Compound  Symmetry  Method  Result
CsTa(PO4)2  C2/m  r2SCAN  average Cs Bader charge 0.93 e; average Ta Bader charge 3.17 e; average P Bader charge 3.89 e; average O Bader charge -1.49 e
Ti6ZnSb  P-6m2  r2SCAN  average Ti Bader charge 0.53 e; average Zn Bader charge -1.22 e; average Sb Bader charge -1.98 e